Calculated properties

According to ωB97X-D3(BJ), gaseous WO2(OiPr)2⁻ (doublet, anion of: diisopropoxodioxotungsten) has a lowest Hirshfeld spin population on one isopropoxo ligand of 0.08 and a highest Hirshfeld spin population on one isopropoxo ligand of 0.09.